Simulation summary

Crystal  Symmetry  Case  Method  Remark  Work function φ [eV]
TaNbMo2  P4/mmm  (110) surface, 6.8 Å film  r2SCAN+SOC  -  4.7
(110) tetragonal Au$_{2}$GaSb surface  I$\bar{4}$2d  thickness t = 8.0 Å  rMS-RPBEl  doubtful: the cells may differ in a second way, such as a distortion that only some of them made, so their differences needn't come from the stated change  4.6
(110) tetragonal Fe$_{2}$GeSi surface  P4/mmm  thickness t = 9.9 Å  DFT-PBEsol  -  4.9
(010) orthorhombic Au$_{4}$CuGa$_{2}$ surface  Pbam  thickness t = 12.0 Å  DFT-PBEsol  -  4.8
(100) tetragonal Zr$_{4}$IrGa surface  I422  thickness t = 9.9 Å  r2SCAN+SOC  -  3.2
(001) cubic NiAl$_{12}$ surface  Im$\bar{3}$  thickness t = 11.2 Å  HSE12s  -  4.1
(100) tetragonal BaIr$_{2}$Sn$_{2}$ surface  P4/nmm  thickness t = 6.8 Å  DFT-r2SCAN  -  3.5
NbCu2  -  (110) film, about 10 Å thick ({100} on the underlying cubic axes), with Co for the outermost Cu  DFT-PBEsol  -  4.5